Computed values

Task: estimate the BLYP result for hexagonal TbInO$_{3}$ [P6$_{3}$cm, #185] (remark: 4f levels left out).
Answer: computed bandgap 2.0 eV